First-principles data

[optB86b-vdW] Hg3(BF4)F (space group C2, no. 5): volume per atom = 21.4 Å³ per atom
[DFT (r2SCAN)] Rb2TiF6 (space group P63mc): total magnetic moment per atom = 0.00 Bohr magnetons per atom